GGA-PBEsol predicts that AgIn8 (space group I4/mmm) has a min. optical phonon freq. at Γ (imag. as negative) of 27.81 cm⁻¹.
r²SCAN+D3(BJ) predicts that ScTeSe4 (space group C2/m) has a computed VBM–CBM gap of 0.0 eV.